Computed values

r2SCAN meta-GGA run on CaNb2O4 [Pc, no. 7] finished: density ρ = 5.42 g cm⁻³, energy relative to the most stable decomposition products = 31 meV/atom, E_coh = 6.66 eV atom⁻¹
r2SCAN+U run on LiFeNbO4 [Imm2, no. 44] finished: magnetization M = 0.00 μ_B/atom
DFT (PBE) run on LaFe3Si2 [Imma] finished: density ρ = 6.77 g cm⁻³, energy relative to the most stable decomposition products = 84 meV/atom, E_coh = 5.10 eV atom⁻¹, density of states at the Fermi level = 0.91 per eV per atom
r2SCAN meta-GGA run on cubic CuFe2O4 [Fd-3m] finished: formation energy = -1.31 eV atom⁻¹; vs experiment: CuFe2O4 (phase not stated): formation enthalpy -230.69 kcal/mol (single crystal, 298 K)
r2SCANh run on YCuSe2 [P3m1, no. 156] finished: magnetization M = 0.00 μ_B/atom
r2SCAN+rVV10 run on HfBr3 [P63/mcm, no. 193] finished: atomic volume = 29.9 Å³ per atom
HSE06 hybrid DFT run on BaAl2Se4 [Cccm, no. 66] finished: magnetization M = 0.00 μ_B/atom
r2SCAN meta-GGA run on KLi2NbO4 [I-42m] finished: formation energy = -2.50 eV atom⁻¹
r2SCAN meta-GGA run on ZrCuAl [Imma, no. 74] finished: magnetization M = 0.35 μ_B/atom
r2SCAN meta-GGA run on MgPd3HgIn [P3m1, no. 156] finished: formation energy = -0.54 eV atom⁻¹
r2SCAN meta-GGA run on NaBO2 [R-3m, no. 166] finished: formation energy = -2.27 eV atom⁻¹; vs experiment: NaBO2 (R-3c): formation enthalpy -234 kcal/mol (polycrystal, 298 K, solution calorimetry)
r2SCAN meta-GGA run on AlPS4 [P222, no. 16] finished: density ρ = 1.88 g cm⁻³, energy relative to the most stable decomposition products = 13 meV/atom, E_coh = 3.82 eV atom⁻¹
HSEsol run on K2Cd2InP3 [Amm2, no. 38] finished: formation energy = -0.26 eV atom⁻¹
DFT (PBE) run on Ca(N3)2 [Fddd, no. 70] finished: density ρ = 2.14 g cm⁻³, energy relative to the most stable decomposition products = 86 meV/atom, E_coh = 4.92 eV atom⁻¹; vs experiment: density 2.2 g/cm³
r2SCAN meta-GGA run on LaMn2CAs [Cmcm] finished: formation energy = -0.59 eV atom⁻¹
r2SCAN+rVV10 run on Cu5SbS4 [Cmc21, no. 36] finished: formation energy = -0.21 eV atom⁻¹
r2SCAN meta-GGA run on MnFe3VO8 [Cm, no. 8] finished: density ρ = 4.63 g cm⁻³, energy relative to the most stable decomposition products = 137 meV/atom, E_coh = 5.29 eV atom⁻¹
r2SCAN meta-GGA run on Ho2Pd3Sb2 [P-4m2, no. 115] (remark: 4f moments left out) finished: magnetization M = 0.00 μ_B/atom
r2SCAN meta-GGA run on CsLiS [P213, no. 198] finished: density ρ = 3.53 g cm⁻³, energy relative to the most stable decomposition products = 35 meV/atom, E_coh = 3.08 eV atom⁻¹
r2SCAN meta-GGA run on YSn2 [Cmcm, no. 63] finished: atomic volume = 26.4 Å³ per atom
r2SCAN meta-GGA run on Mn3Al [Pm-3m, no. 221] finished: density ρ = 5.64 g cm⁻³, E_coh = 3.46 eV atom⁻¹, density of states at the Fermi level = 0.706 per eV per atom
HSE06 hybrid DFT run on Li2Mg(CO3)2 [C2/m, no. 12] finished: atomic volume = 9.8 Å³ per atom
DFT (PBE) run on KNbF6 [P42/mcm, no. 132] finished: calculated Eg (direct) = 5.52 eV
HSE06 hybrid DFT run on Ca2BiF7 [I4/mmm] finished: calculated bandgap = 5.94 eV